DFT results

When gaseous ZrH(iPr)3 (name: hydridotriisopropylzirconium) is calculated with ωB97M-V without VV10//ωB97X-D3(BJ), the net dipole moment is 2.37 D. When La on Si's site (3.9 Å into the amorphous SiO2 from the electrode's outer plane; nearest its centre are La at 0.0 Å, O at 2.2 Å and O at 2.2 Å) in a stack of Mo(110)/a-SiO<sub>2</sub>/Mo(110) MIM structure with 1.8 added oxygen atoms per nm² is calculated with PBEsol on r²SCAN geometries (remark: atoms' shifts narrowly missed their lab check; one small model of the interface; the stack has a lower, rebuilt form; includes a wider rearrangement of the stack; atoms move off their sites), the initial-state Si 2p BE with the defect minus that without it, for one atom 3.3 Å from the defect center is -0.61 eV, the initial-state O 1s BE with the defect minus that without it, for one atom 3.6 Å from the defect center is 0.16 eV, the initial-state Si 2p BE with the defect minus that without it, for one atom 3.7 Å from the defect center is -1.05 eV, the initial-state ΔBE(O 1s) due to the defect (single atom, lower ΔBE of 2 site types 3.7 Å from defect center) is -0.40 eV, the defect-induced O 1s BE shift without final-state effects (one atom 3.7 Å from the defect center, higher signed value of the 2 site types there) is 0.38 eV and the initial-state Mo 3d BE with the defect minus that without it, for one atom 3.9 Å from the defect center is 0.01 eV. When K<sub>B</sub> in cubic BP is calculated with r²SCAN with HSE06 band edges (remark: not converged with the cell's size), the charge-state transition level (+/0) referenced to the VBM is 0.83 eV, the donor ionization energy (+/0) is 1.13 eV, the acceptor ionization energy (0/-) is 1.17 eV and the charge-state transition level (0/-) under the CBM is 0.79 eV. When a Zn atom (with a share of the trapped electrons; neighbours O at 1.94, 2.02 and 2.20 Å; nearest metal Ga at 2.60 Å; 1.49 Å from the defect) at an O vacancy (charge 0; the missing O was bonded to 1 Ga and 3 Zn; nearest metals Zn at 1.5 Å, Ga at 1.7 Å, Zn at 2.2 Å, Zn at 2.2 Å and Zn at 3.3 Å) in non-crystalline Ga-Zn oxide of metal composition Ga:Zn = 1:2 is calculated with r²SCAN ΔSCF (remark: not checked against measurements; a learned potential made the glass), the Zn 2p binding energy relative to the average for zinc in the defect-free film is -0.08 eV. When a bilayer of PtSSe (S-Pt-Se from the bottom) on HfS2 in AbC BcA stacking (sites lettered from the bottom, anions in capitals, strained to a common lattice) is calculated with LDA (remark: not checked against measurements), the VBM relative to the vacuum level above is -5.524 eV and the E<sub>CBM</sub> − E<sub>vac</sub> (top side) is -4.758 eV. We ran r2SCAN on an O atom (bonded to 4 In; 3.04 Å from the defect) at an O vacancy (charge 0; the missing O was bonded to 2 In and 1 Ga; nearest metals Ga at 1.5 Å, In at 1.6 Å, In at 2.3 Å, In at 3.2 Å and In at 3.5 Å) in a-InGaZnO (In:Ga:Zn = 10:1:1) (remark: such values missed their lab check; a learned potential made the glass) and found that its ¹⁷O NMR quadrupolar coupling parameter C_Q is -1.64 MHz and its electric field gradient asymmetry parameter is 0.65. We ran HISS on hydrogen interstitial near the heterointerface of an amorphous Y<sub>2</sub>O<sub>3</sub> film on amorphous SiO<sub>2</sub> (5.6 Å into the amorphous Y2O3 from interface 2, bonded to 1 O + 1 Y at charge +1, bonded to 4 Y at charge -2) (remark: one site in one model; a metastable level in HSE06; the H stays a proton, with its electrons on the stack's own atoms; its depth differs with its charge; the same calculation in HSE06 missed its lab check) and found that its ε(0/-1) − E<sub>VBM</sub>, a-Y<sub>2</sub>O<sub>3</sub> is 2.28 eV. When Cd on Mo's site in 2H-MoSe2 [P63/mmc] (in the growth that favours it most, with chemical potentials relative to the elements of -1.45 eV for Cd and -2.27 eV for Mo) is calculated with r²SCAN+rVV10 with HSE06 band edges (remark: not checked against measurements), the defect formation energy ΔH<sub>D</sub>,q (q = +1, E<sub>F</sub> = E<sub>V</sub>) is 3.96 eV, the defect formation energy ΔH<sub>D</sub>,q (q = 0, E<sub>F</sub> = E<sub>V</sub>) is 4.10 eV, the defect formation energy ΔH<sub>D</sub>,q (q = -1, E<sub>F</sub> = E<sub>V</sub>) is 4.40 eV, the defect formation energy ΔH<sub>D</sub>,q (q = -2, E<sub>F</sub> = E<sub>V</sub>) is 5.45 eV, the defect formation energy ΔH<sub>D</sub>,q (q = -3, E<sub>F</sub> = E<sub>V</sub>) is 6.91 eV and the energy of defect formation with the Fermi level at the gap centre is 3.70 eV. We ran HSE06 (relaxed in HSE06) on hydrogen-occupied oxygen vacancy (one H) in a-Al-Sn-Zn-O, metal atomic ratio Al:Sn:Zn = 1:2:4 (remark: a learned potential made the glass; not checked against measurements) and found that its σ(ΔE) over sites per H for vacancy filling from H<sub>2</sub>(g), q<sub>empty</sub> = 0, q<sub>filled</sub> = +1, E<sub>F</sub> = E<sub>CBM</sub> is 0.47 eV and its σ(ΔE) over sites per H for vacancy filling from H<sub>2</sub>(g), q<sub>empty</sub> = +2, q<sub>filled</sub> = +1, E<sub>F</sub> = E<sub>CBM</sub> is 0.30 eV. When the reaction SiH2I2* → SiH2I* + I* on Si-terminated CoSi2(111) precovered with 5.4 Co per nm² (1.12 nm² cell) is calculated with harmonic transition-state theory on rev-vdW-DF2 (remark: this method missed its lab check on clean surfaces' barriers; the saddle has no imaginary mode on a rigid slab; the barrier may be too low, as DFT didn't follow the whole path; an earlier saddle may be higher), the log10 of the reverse reaction rate per site in s⁻¹ at unit coverages and 300 °C is -1.1 and the log10 of the reactive sticking coefficient at 300 °C is 0.0. When PtF* → Pt* + F* on Pt(111) is calculated with harmonic transition-state theory on r²SCAN+rVV10//rev-vdW-DF2 (remark: the same calculation in rev-vdW-DF2 missed its lab check on barriers), the log10 k<sub>f</sub>(200 °C) in s⁻¹ is 2.2, the log10 k<sub>f</sub>(300 °C) in s⁻¹ is 4.0, the log10 k<sub>f</sub>(400 °C) in s⁻¹ is 5.2 and the log10 of the reverse reaction rate per site in s⁻¹ at unit coverages and 300 °C is 11.4. When the etch step (*O)SiF3 + HCl(g) → *OH + SiClF3(g) (HCl breaking the last Si-O back bond; once the site has reacted with 2 HF) on NH<sub>2</sub>-terminated α-cristobalite SiO<sub>2</sub>(101) at 4.9 NH<sub>2</sub> nm⁻² (1.63 nm² cell) is calculated with r²SCAN+rVV10 (remark: the surface is metastable, as it has a lower form), the Si-Cl distance at the transition state (a bond that the reaction forms) is 2.57 Å, the O-H distance at the transition state (a bond that the reaction forms) is 1.12 Å, the scissile Cl–H bond length in the transition structure is 1.70 Å, the scissile Si–O bond length in the transition structure is 1.71 Å and the TS imag. freq. (lower limit) is 351 1/cm.